DFT results

We ran r2SCAN+rVV10 on amorphous Si₀.₆Al₀.₂₇B₀.₁₃O₁.₈ (remark: a learned potential made the glass) and found that its clamped-ion relative permittivity is 2.26 and its static dielectric constant ε_0 is 4.73.

We ran r2SCAN+rVV10 on amorphous Sn₀.₂₉Zn₀.₂₉In₀.₂₈Ge₀.₁₄O₁.₅₇ (remark: a learned potential made the glass) and found that its clamped-ion relative permittivity is 4.16 and its static dielectric constant ε_0 is 16.7.

We ran r2SCAN+rVV10 on amorphous Zn₀.₇₉In₀.₁₃Sn₀.₀₈O₁.₁₅ (remark: a learned potential made the glass) and found that its clamped-ion relative permittivity is 4.38 and its static dielectric constant ε_0 is 12.9.

When amorphous Ta39Zr38Hf23 oxide is calculated with r2SCAN+rVV10 (remark: a learned potential made the glass), the clamped-ion relative permittivity is 4.55 and the static dielectric constant ε_0 is 22.0.

We ran r2SCAN+rVV10 on amorphous Ge₃₀Se₃₄Te₃₆ (remark: a learned potential made the glass) and found that its clamped-ion relative permittivity is 10.4 and its static dielectric constant ε_0 is 17.5.

We ran r2SCAN+rVV10 on amorphous Si68Ca26Mg6 oxide (remark: a learned potential made the glass) and found that its clamped-ion relative permittivity is 2.43 and its static dielectric constant ε_0 is 6.69.

We ran r2SCAN+rVV10 on amorphous Ba40Al35Hf25 oxide (remark: a learned potential made the glass) and found that its clamped-ion relative permittivity is 3.23 and its static dielectric constant ε_0 is 13.5.

We ran r2SCAN+rVV10 on amorphous As₃₁Se₅₂Te₁₇ (remark: a learned potential made the glass) and found that its clamped-ion relative permittivity is 10.4 and its static dielectric constant ε_0 is 16.9.

When amorphous B37Si32Ca31 oxide is calculated with r2SCAN+rVV10 (remark: a learned potential made the glass), the clamped-ion relative permittivity is 2.53 and the static dielectric constant ε_0 is 6.85.

When amorphous Sb₅₃Se₄₇ is calculated with r2SCAN+rVV10 (remark: a learned potential made the glass), the clamped-ion relative permittivity is 15.6 and the static dielectric constant ε_0 is 39.5.

We ran r2SCAN+rVV10 on amorphous Bi₀.₅₅Pb₀.₄₅O₁.₂₇₅ (remark: a learned potential made the glass; the cells have voids) and found that its clamped-ion relative permittivity is 5.30 and its static dielectric constant ε_0 is 25.1.

We ran r2SCAN+rVV10 on amorphous SiZrOxNy (Si:Zr = 91:9, O:N = 61:39) (remark: a learned potential made the glass) and found that its clamped-ion relative permittivity is 3.08 and its static dielectric constant ε_0 is 6.46.

We ran r2SCAN+rVV10 on amorphous Ge₃₃Se₂₇Te₄₀ (remark: a learned potential made the glass) and found that its clamped-ion relative permittivity is 11.7 and its static dielectric constant ε_0 is 20.0.

When amorphous Hf₀.₄Y₀.₂₈Ta₀.₂₇La₀.₀₅O₁.₉₇ is calculated with r2SCAN+rVV10 (remark: a learned potential made the glass), the clamped-ion relative permittivity is 4.31 and the static dielectric constant ε_0 is 20.9.

When amorphous SiBOxNy (Si:B = 79:21, O:N = 60:40) is calculated with r2SCAN+rVV10 (remark: a learned potential made the glass), the clamped-ion relative permittivity is 2.91 and the static dielectric constant ε_0 is 5.73.

We ran r2SCAN+rVV10 on amorphous Sn₀.₃₉Ga₀.₃₇In₀.₂₄O₁.₆₉ (remark: a learned potential made the glass) and found that its clamped-ion relative permittivity is 4.18 and its static dielectric constant ε_0 is 14.5.

When amorphous Al₀.₄Hf₀.₃₁Nb₀.₂₉O₁.₉₄₅ is calculated with r2SCAN+rVV10 (remark: a learned potential made the glass), the clamped-ion relative permittivity is 3.92 and the static dielectric constant ε_0 is 15.8.

When amorphous Pb₀.₂₆Al₀.₁₇Bi₀.₁₂Te₀.₄₅O₁.₅₉₅ is calculated with r2SCAN+rVV10 (remark: a learned potential made the glass), the clamped-ion relative permittivity is 4.32 and the static dielectric constant ε_0 is 18.5.

We ran r2SCAN+rVV10 on amorphous Al₀.₅Bi₀.₅O₁.₅ (remark: a learned potential made the glass) and found that its clamped-ion relative permittivity is 4.05 and its static dielectric constant ε_0 is 18.0.

When non-crystalline SiCaYOx (Si:Ca:Y = 72:17:11) is calculated with r2SCAN+rVV10 (remark: a learned potential made the glass), the clamped-ion relative permittivity is 2.49 and the static dielectric constant ε_0 is 6.30.

When amorphous Hf₀.₇Ba₀.₁₈Ti₀.₁₂O₁.₈₂ is calculated with r2SCAN+rVV10 (remark: a learned potential made the glass), the clamped-ion relative permittivity is 4.11 and the static dielectric constant ε_0 is 18.7.

We ran r2SCAN+rVV10 on amorphous Sb11Ge10Se67Te12 (remark: a learned potential made the glass) and found that its clamped-ion relative permittivity is 9.07 and its static dielectric constant ε_0 is 16.8.

When amorphous Si₀.₇₉Al₀.₁₁B₀.₁O₁.₈₉₅ is calculated with r2SCAN+rVV10 (remark: a learned potential made the glass; the cells have voids), the clamped-ion relative permittivity is 2.20 and the static dielectric constant ε_0 is 4.09.

When amorphous Si₀.₇₇Zr₀.₂₃O₂ is calculated with r2SCAN+rVV10 (remark: a learned potential made the glass), the clamped-ion relative permittivity is 2.58 and the static dielectric constant ε_0 is 6.15.